Simulation summary

According to r²SCAN, Ga1 Rh2 Sn1 Sr1 in P4/nmm has a Bader volume averaged over Sr sites of 18.3 Å³, a Bader volume averaged over Rh sites of 23.1 Å³, a Bader volume averaged over Ga sites of 16.3 Å³ and a Bader volume averaged over Sn sites of 22.2 Å³.
According to r2SCAN+U, Cl6 Na1 Pu1 in Fm-3m has a Bader volume averaged over Na sites of 9.7 Å³, a Bader volume averaged over Pu sites of 16.6 Å³ and a Bader volume averaged over Cl sites of 34.7 Å³.
At the r²SCAN level, Ir3 Sc2 Si1 in P6<sub>3</sub>/mmc shows a Bader volume averaged over Sc sites of 10.3 Å³, a Bader volume averaged over Ir sites of 21.3 Å³ and a Bader volume averaged over Si sites of 10.6 Å³.
According to r²SCAN, Al7 Au3 Y1 in R-3c has a Bader volume averaged over Y sites of 15.7 Å³, a Bader volume averaged over Au sites of 36.3 Å³ and a Bader volume averaged over Al sites of 10.2 Å³.